First-principles data

Compound  Symmetry  System  Theory  Remark  Energy of formation [eV]
HfPd4In3  I4/mmm  neutral Pd-on-Hf antisite, 32-atom cell, from the pure elements  OFR2  doubtful: it includes the strain energy of another functional's geometry  1.15
Ag5In3  P3m1, trigonal  neutral vacancy on the silver sublattice (site 1 of 5), Ag-rich limit, 32-atom supercell  r²SCAN  -  0.53
In2GaAlP4  Pm  neutral In vacancy (site 2 of 4), 32-atom cell, from the pure elements  HSE06  doubtful: it includes the strain energy of another functional's geometry  4.98
YbNi4Au  F-43m, cubic  neutral vacancy on the ytterbium sublattice, 24-atom simulation cell, with respect to the elemental phases  MACE-MPA-0 (machine-learned potential)  -  3.92